- Nb(110) on YOF(0001) (rhombohedral oxyfluoride structure): r2SCAN+rVV10 with HSE06 band edges electron barrier 2.27 eV
- Cu (111)/orthorhombic perovskite-type CaTiO₃ (100) interface: r2SCAN+rVV10 with HSE06 band edges electron barrier 0.24 eV
- amorphous HfO₂ covered by Pt₃Be: DFT (r2SCAN) (remark: a learned potential made the glass) work function of the parted electrode 4.905 eV, unrelaxed work of separation 1.995 J/m²
- hexagonal CuAlO₂ (101̄0)/orthorhombic GeS (100) heterojunction: r2SCAN+rVV10 with HSE06 band edges valence offset (film less substrate) -1.13 eV, conduction offset (film less substrate) 0.68 eV